DFT results

compound  symmetry  case  method  result
ordered Cd0.25Zn0.75S0.75Se0.25  R3m, no. 160  -  r2SCAN meta-GGA  cell volume per atom 22 A^3/atom
ordered Sb2STe1.5Se0.5  Pm, no. 6  -  PET-MAD-S 1.6+D3(BJ) (machine-learned potential)  cell volume per atom 29 A^3/atom
InGa5PBi5  P3m1  -  DFT-LDA  average DOS within approximately ±0.4 eV of the Fermi level 0.177 states/eV per atom
ordered Mg0.2Hg0.2Zn0.6S  R3m, no. 160  -  HSE06 hybrid DFT  cell volume per atom 22 A^3/atom
Sr2Ca2Cd2P2BiSb  Cm, no. 8  lattice fixed to that of Sr2Ca2Mg2P2BiSb  PET-OMAD-S (machine-learned potential)  lowest zone-centre optic mode frequency (negative when imaginary) 43.64 1/cm
CuAgK2Te2  P-6m2, no. 187  -  mBEEF  electron effective mass m* 0.11 m₀
InV2C  P63/mmc, no. 194  -  PET-MAD-S 1.6 (machine-learned potential)  cell volume per atom 13 A^3/atom
Ti2NbWN2  P4mm  -  r2SCAN+SOC  formation enthalpy -0.6 eV atom⁻¹